crystal; space group; system; theory; remark; result
Ce1 Rb1 Te2; R-3m, No. 166; (10-11) surface plane, terminated by a half layer of Rb over Te; r2SCAN+rVV10; -; sphere-integrated magnetisation of the outermost cerium atoms 1.04 μB
O24 Ti1 V15; P1, No. 1; (011) surface plane, terminated by 4 O over 4 V, 4 O, 4 V, 4 O, 4 O and TiV3; DFT-r2SCAN; -; work function Φ 3.88 eV
C6H2PO2F5; P2_1, No. 4; F-site vacancy (V_F), crystallographic site 2a located at 0.21, 0.46, 0.24; r2SCAN+rVV10 with HSE06 band edges; -; "zero-phonon line (ZPL) for hole capture at q = -1 3.08 eV; structural relaxation energy after a defect of charge -1 captures a hole 0.71 eV; mean phonon energy ħω for hole capture at q = -1 121 meV; classical NMP hole-capture barrier (initial charge state -1) 1.97 eV; emission maximum assuming radiative hole capture by a center of charge -1 2.37 eV; full width at half maximum of the emission band at 300 K for hole capture at charge -1 0.70 eV"
Ag2 O9 Ti4; C2/m, No. 12; -; r2SCAN with HSE06 band edges; -; "p-type pinning level above the valence band edge 0.97 eV; depth of the n-type pinning level below EC 1.93 eV"
CuZn3InS5; P1; Cu on Zn's site, site 1a at 0.99 0.4 0.79; DFT-HSE06; further charges may be stable; "(0/-) charge transition level above the VBM 0.45 eV; (0/-) charge transition level below the CBM 1.73 eV"
CuPt-ordered In2AsP; -; (11-20) surface plane, terminated by In2AsP over In2AsP; r2SCAN+rVV10; -; scalar surface stress ½ Tr f (positive if tensile) 0.5 N/m
(Ta0.125Nb0.875)2O5; C2/c, No. 15; random-alloy phase; DFT-r2SCAN; -; "ΔH_mix 0.5 meV per atom; Ω (regular solution model) 0.015 eV per shared site; D_calc 5.66 g cm⁻³; (V − V_Vegard)/V_Vegard 0.0 %"
O1 Se1 Th1; P4/nmm, No. 129; Se antisite on the O site (Se_O), in the growth regime where the defect forms most readily; r2SCAN with HSE06 band edges; -; "E_f(q = +1, EF = E_VBM) 2.58 eV; E_f(q = 0, EF = E_VBM) 2.61 eV"
monoclinic HfO2; P2_1/c, No. 14; H–F defect pair (H_i–F_O); DFT-r2SCAN; -; "complex binding energy for (F_O-H_i)^{2+} from F_O^{+} + H_i^{+} (positive if bound) -0.13 eV; complex binding energy for (F_O-H_i)^{0} from F_O^{+} + H_i^{-} (positive if bound) 0.44 eV; complex binding energy for (F_O-H_i)^{2-} from F_O^{-} + H_i^{-} (positive if bound) 0.47 eV"
Al1 Fe6 Si1; P4/mmm, No. 123; (001) surface plane, terminated by FeSi over 2 Fe and, on the other side, terminated by 2 Fe over FeAl; DFT-r2SCAN; -; "γ_avg 2.40 J/m²; mean surface stress (fxx + fyy)/2 (tension positive) 2.7 N/m"
B19 VPt; Pmma; (101) surface, ending in V over Pt; DFT-r2SCAN; -; scalar surface stress ½ Tr f (positive if tensile) 0.3 N/m
S3 Sc2; Fddd, No. 70; S-site N (N_S), site multiplicity 32, Wyckoff letter h, frac. coords 0.12 0.37 0.21; r2SCAN with HSE06 band edges; -; "(+/-) charge transition level above the VBM 0.20 eV; (+/-) charge transition level below the CBM 1.79 eV"
zircon-type LuVO4; I41/amd; Lu and V on each other's sites, charge: 0; DFT-r2SCAN; -; defect formation energy E_form of a closely spaced antisite pair 6.58 eV
Ba4 Ca4 Sr1; I4/mmm, No. 139; (100) surface plane, terminated by Ba over 2 Ca; DFT-r2SCAN; -; scalar surface stress ½ Tr f (positive if tensile) 0.1 N/m
K2NiF4-type Ca2GeO4; I4/mmm; (001) surface, ending in O over Ca; DFT-r2SCAN; -; "unoccupied surface-state position below the conduction band edge 0.39 eV; scalar surface stress ½ Tr f (positive if tensile) 1.7 N/m"
hafnon (HfSiO4); -; vacancy–F defect pair (V_Hf–F_O); DFT-HSE06; "the host may rearrange around F_O–v_Hf(+2); a lower state of F_O–v_Hf(+2) may be missing; the host may rearrange around v_Hf(+2)"; complex binding energy for Fermi level at the valence band maximum (positive if bound) 0.55 eV
D019 Mn3Sn; -; single nickel impurity atom; DFT-r2SCAN; "it replaces Mn; with a chemical potential of 0.0 eV for the replaced atom"; solution energy E_sol (elemental solute reference) -0.28 eV
Li4NpO5; I4/m; (001) surface, ending in Li4NpO5 over Li4NpO5, from the bulk band edges; DFT-r2SCAN; -; electron affinity χ 2.42 eV
As4 Cu6 S9; P1, No. 1; Cu-site Mg (Mg_Cu), Wyck. 1a, frac. coords. 0.85 0.94 0.61, most defect-favoring growth limit; r2SCAN with HSE06 band edges; further charges may be stable; "E_f(q = +1, EF = E_VBM) 0.26 eV; E_f(q = -1, EF = E_VBM) 1.42 eV"
BaP8; P-1; Si on P's site, site 2i at 0.1 0.73 0.96, in the growth that favours it most; r2SCAN with HSE06 band edges; -; "E_f(q = +1, EF = E_VBM) 0.88 eV; E_f(q = 0, EF = E_VBM) 1.24 eV; E_f(q = -1, EF = E_VBM) 1.74 eV"
VSbS4; C2/m; neutral V vacancy, V-rich; r2SCAN+rVV10; -; defect formation enthalpy ΔHf 5.05 eV
BaSn2S5; Pccn; (010) surface, ending in BaS over S, from the bulk band edges; DFT-HSE06; -; electron affinity χ 2.73 eV
Al1 O6 Te1 Y1; P-31c, No. 163; O-site vacancy (V_O); r2SCAN with HSE06 band edges; further charges may be stable; "(2+/+) charge transition level above the VBM 2.20 eV; (2+/+) charge transition level below the CBM 3.44 eV; (+/0) charge transition level above the VBM 2.43 eV; (+/0) charge transition level below the CBM 3.21 eV"
Cd2 Hg2 Mg1 Te5; I-4m2, No. 119; Te-site vacancy (V_Te), multiplicity 2, Wyckoff letter c, fractional position 0, 0.5, 0.25; r2SCAN+rVV10 with HSE06 band edges; -; "zero-phonon line (ZPL) for hole capture at q = -2 0.78 eV; structural relaxation energy after a defect of charge -2 captures a hole 0.17 eV; emission maximum assuming radiative hole capture by a center of charge -2 0.61 eV; full width at half maximum of the emission band at 300 K for hole capture at charge -2 0.22 eV"